With HSE, we obtain for the In2GaAsSb2 (010) surface (Imm2, no. 44) (slab thickness = 6.7 Å) an electron affinity of 4.4 eV.

Calculations on the alpha-quartz germanium(IV) oxide (0001) surface (P3_121, no. 152) (slab thickness = 5.6 Å) with HSE06@PBE yield an electron affinity of 5.4 eV.

Calculations on the (100) face of strontium hafnium zirconium oxide (Sr2HfZrO6) (I4/m, no. 87) (slab thickness = 5.7 Å) with r²SCAN yield an electron affinity of 1.3 eV.

Calculations on the (11-20) surface of Al2GaP2As (P3m1) (3.9 Å film) with GGA-PBEsol yield an electron affinity of 3.8 eV.